Computed values

Within r²SCAN, an Ru atom inserted into amorphous Ge$_2$As$_3$Se$_5$ (charge state q = +2, lowest-energy site per supercell, averaged over supercells) (remark: this method missed its lab check; a learned potential made the glass; the guest binds to a flaw of the glass in some cells) is found to have a first-neighbour distance of the Ru atom of 2.35 Å.